DFT results

[transition-state theory on HSE06-D3(BJ)//r2SCAN+rVV10] methylated amorphous SiO₂ with 2.8 Si-CH₃/nm² and 1.4 OH/nm² (model of SiOCH), H2 adsorbed on a full inhibitor layer of butyltrihydroxysilane (bound by Si(nBu)(OH)3 → SiC4H11O3* + H*; 2.8 per nm²), 1.45 nm² supercell, gas pressure 10 Pa (remark: r2SCAN+rVV10 missed its lab check on layers' densities and losses; one patch of a glass that a learned potential made; the slab may have a lower form): common logarithm of the fraction of sites occupied by the intact molecule at equilibrium at 250 °C, disregarding reactions = -7.0